First-principles data

[r2SCAN+rVV10] Cu3AsS4 in I-42m, temperature: 300 (remark: without scattering by electrons): lattice thermal conductivity in its best direction at 300 K by the Boltzmann equation in r2SCAN = 5.89 W/(m K), mean lattice thermal conductivity with one isotope of each element at 300 K by the Boltzmann equation in r2SCAN = 5.68 W/(m K), lattice thermal conductivity along a at 300 K by the Boltzmann equation in r2SCAN = 5.89 W/(m K), lattice thermal conductivity along b at 300 K by the Boltzmann equation in r2SCAN = 5.89 W/(m K), lattice thermal conductivity along c at 300 K by the Boltzmann equation in r2SCAN = 5.16 W/(m K); vs experiment: Cu3AsS4 (enargite, Pmn21): thermal conductivity = 3.02 W/(m K); Cu3AsS4 (phase not stated): thermal conductivity = 3.01 W/(m K) (298 K)
[r2SCAN+rVV10] (21-32)-oriented Sc3Tc surface in P6_3/mmc (remark: perhaps lowered by a distortion): surface energy = 1.37 J/m²